Computed values

1. 4H-SiC [P63mc], C on Si's site next to Cl on C's site, 4H polytype, charge +3, Cs symmetry: r2SCAN interatomic distance d_C–C from the defect C, averaged over 3 adjacent C atoms 1.530 Å, total spin moment m_spin 0 Bohr magnetons